Calculated properties

[r2SCAN] W₃N on top of HfSiO₄ (remark: a learned potential made the glass): work function Φ of the detached electrode = 4.23 eV, work of separation W_sep without relaxation = 1.44 J m-2
[r2SCAN] Y₃Hf on top of ZrO₂ (remark: a learned potential made the glass): work function Φ of the detached electrode = 3.08 eV
[r2SCAN] CoPt on amorphous Al2O3 (remark: a learned potential made the glass): work function Φ of the detached electrode = 4.79 eV, work of separation W_sep without relaxation = 1.44 J m-2
[r2SCAN] ReZr on top of HfO₂ (remark: a learned potential made the glass): work function Φ of the detached electrode = 3.35 eV, work of separation W_sep without relaxation = 3.46 J m-2
[r2SCAN] BeTa on top of Al₂O₃ (remark: a learned potential made the glass): work function Φ of the detached electrode = 4.04 eV, work of separation W_sep without relaxation = 2.78 J m-2
[r2SCAN] Nb₃Be on top of HfSiO₄ (remark: a learned potential made the glass): work function Φ of the detached electrode = 3.81 eV, work of separation W_sep without relaxation = 2.14 J m-2
[r2SCAN] CdCo on top of ZrO₂ (remark: a learned potential made the glass): work function Φ of the detached electrode = 3.87 eV, work of separation W_sep without relaxation = 0.483 J m-2
[r2SCAN] Al3Sb on amorphous ZrO2 (remark: a learned potential made the glass): work function Φ of the detached electrode = 4.20 eV, work of separation W_sep without relaxation = 1.86 J m-2
[r2SCAN] RhTi on amorphous HfO2 (remark: a learned potential made the glass): work function Φ of the detached electrode = 3.69 eV, work of separation W_sep without relaxation = 3.00 J m-2
[r2SCAN] MgMo on amorphous HfSiO4 (remark: a learned potential made the glass): work function Φ of the detached electrode = 3.31 eV, work of separation W_sep without relaxation = 1.49 J m-2
[r2SCAN] Ti₃Pt on top of HfSiO₄ (remark: a learned potential made the glass): work function Φ of the detached electrode = 3.48 eV, work of separation W_sep without relaxation = 2.80 J m-2
[r2SCAN] Sc3Mg on amorphous ZrO2 (remark: a learned potential made the glass): work function Φ of the detached electrode = 3.21 eV, work of separation W_sep without relaxation = 4.27 J m-2
[r2SCAN] HfRu on top of Al₂O₃ (remark: a learned potential made the glass): work function Φ of the detached electrode = 3.51 eV, work of separation W_sep without relaxation = 2.84 J m-2
[r2SCAN] Ir3Ni on amorphous Al2O3 (remark: a learned potential made the glass): work function Φ of the detached electrode = 4.91 eV, work of separation W_sep without relaxation = 1.44 J m-2
[r2SCAN] Sn₃Al on top of Al₂O₃ (remark: a learned potential made the glass): work function Φ of the detached electrode = 4.20 eV, work of separation W_sep without relaxation = 0.791 J m-2
[r2SCAN] GaZr on top of ZrO₂ (remark: a learned potential made the glass): work function Φ of the detached electrode = 3.52 eV, work of separation W_sep without relaxation = 2.67 J m-2
[r2SCAN] Tl₃Hf on top of Al₂O₃ (remark: a learned potential made the glass): work function Φ of the detached electrode = 3.65 eV, work of separation W_sep without relaxation = 0.589 J m-2
[r2SCAN] Au₃Ag on top of HfO₂ (remark: a learned potential made the glass): work function Φ of the detached electrode = 4.50 eV, work of separation W_sep without relaxation = 0.618 J m-2
[r2SCAN] Zr₃Fe on top of ZrO₂ (remark: a learned potential made the glass): work function Φ of the detached electrode = 3.51 eV, work of separation W_sep without relaxation = 3.80 J m-2
[r2SCAN] Al₃Nb on top of HfO₂ (remark: a learned potential made the glass): work function Φ of the detached electrode = 4.24 eV, work of separation W_sep without relaxation = 2.03 J m-2
[r2SCAN] CuMo on top of ZrO₂ (remark: a learned potential made the glass): work function Φ of the detached electrode = 4.11 eV, work of separation W_sep without relaxation = 1.75 J m-2
[r2SCAN] Hf3Cd on amorphous Al2O3 (remark: a learned potential made the glass): work function Φ of the detached electrode = 3.65 eV, work of separation W_sep without relaxation = 2.44 J m-2
[r2SCAN] Ta on top of HfO₂ (remark: a learned potential made the glass): work function Φ of the detached electrode = 4.00 eV, work of separation W_sep without relaxation = 3.40 J m-2
[r2SCAN] Sc on top of ZrO₂ (remark: a learned potential made the glass): work function Φ of the detached electrode = 3.19 eV, work of separation W_sep without relaxation = 5.10 J m-2